gallium atom replacing selenium in a free-standing 2H-WSe₂ monolayer
functional: rev-vdW-DF2
remark: a lower bound, as the guest's own compounds aren't counted; not checked against measurements
formation energy when neutral (W-rich, with Ga from solid Ga): 2.71 eV
formation energy when neutral (Se-rich, with Ga from solid Ga): 3.46 eV

Cl_S in free-standing monolayer 2H-WS₂ under 2% biaxial tensile strain
functional: HSE06
remark: depends on the cell's size; not checked against measurements
formation energy when neutral (from Cl2 gas and α-S): 1.74 eV

barium atom replacing molybdenum in a free-standing 2H-MoS₂ monolayer
functional: HSE06
remark: the same atoms are lower as another defect; not checked against measurements
formation energy when neutral (from bcc Ba and bcc Mo): 6.21 eV

Sn adsorbed on free-standing single-layer h-BN
functional: HSE06
remark: not checked against measurements
formation energy when neutral (from α-Sn): 2.92 eV